DFT results

[r²SCAN] Si DB backed by three Si atoms near the Si(001)/SiO2 interface, interface model 3, 0.9 Å deep in Si, measured from interface 2 (remark: one site in one model; shallow levels aren't counted): thermodynamically stable charge state with the Fermi level at the Si valence band maximum = 0.00 e, most stable charge state for a Fermi level at the Si conduction-band edge = -1 e
[HISS] V_N near the Si3N4/Si(111) interface, 3-coordinated site (all Si) in amorphous Si3N4, 3.6 Å away from interface 2 (remark: one site in one model; shallow levels aren't counted; includes a wider rearrangement of the stack; its rebonding leaves an atom further out short of a bond): thermodynamically stable charge state with the Fermi level at the Si valence band maximum = 3 e, most stable charge state for a Fermi level at the Si conduction-band edge = 1 e
[HISS] O vacancy near the interface of Hf0.5Zr0.5O2/SiO2 on the Si(001) substrate, 0.1 Å into the amorphous SiO2 from interface 3, the second interface of SiO2 with Hf0.5Zr0.5O2, at a site bonded to 2 Hf + 1 Zr (remark: one site in one model; shallow levels aren't counted): thermodynamically stable charge state with the Fermi level at the Si valence band maximum = 1 e, most stable charge state for a Fermi level at the Si conduction-band edge = 0.00 e
[TASK] Si vacancy near the HfO2/Si(001) interface, Si region, 4.6 Å from its upper (001) boundary with HfO2 (interface no. 1), 4 Si in the site's first coordination shell (remark: one site in one model; shallow levels aren't counted; the defect moves or rebonds away from this site): thermodynamically stable charge state with the Fermi level at the Si valence band maximum = 0.00 e, most stable charge state for a Fermi level at the Si conduction-band edge = -1 e
[HISS] O vacancy near the interface of HfO2/SiO2 on the Si(001) substrate, 0.5 Å into the amorphous SiO2 from interface 2, the first interface of SiO2 with HfO2, at a site bonded to 2 Hf + 1 Si (remark: one site in one model; shallow levels aren't counted; the defect moves or rebonds away from this site): thermodynamically stable charge state with the Fermi level at the Si valence band maximum = 2 e, most stable charge state for a Fermi level at the Si conduction-band edge = 0.00 e